At the r2SCAN molecular dynamics level, the As PKA in InGaAs2 (indium gallium arsenide) (zinc blende, CuAu-type order, NN shell 2 Ga + 2 In, N = 144 atoms, 0 K, recoil at ~3° to [111] and 70° to the nearest bond, impact parameter 2.2 Å w.r.t. the As atom 3.3 Å ahead, one trajectory, E_recoil = 9.95 eV) shows a recoil atom displacement after 7.44 fs of 0.37 Å, a recoil atom displacement after 9.72 fs of 0.49 Å, a recoil atom displacement after 12.04 fs of 0.60 Å, a recoil atom displacement after 19.2 fs of 0.93 Å, a recoil atom displacement after 26.71 fs of 1.27 Å and a recoil atom displacement after 40.22 fs of 1.82 Å.

At the r2SCAN molecular dynamics level, the Sb PKA in Sb2Te3 (antimony(III) telluride) (tetradymite, 140-atom cell, T = 0 K, lattice relaxed with r2SCAN+rVV10, knock-on atom with 6 Te neighbours, launched along [-1 0.39 0.61 0.14], 19° from pointing straight at a bonded neighbour, 1.0 Å miss distance from the Te atom 2.8 Å ahead, one MD trajectory, recoil energy 20.6 eV) shows a recoil atom displacement after 6.94 fs of 0.40 Å, a recoil atom displacement after 10.94 fs of 0.62 Å, a recoil atom displacement after 15.07 fs of 0.84 Å, a recoil atom displacement after 24.51 fs of 1.27 Å, a recoil atom displacement after 34.26 fs of 1.55 Å and a recoil atom displacement after 52.62 fs of 1.89 Å.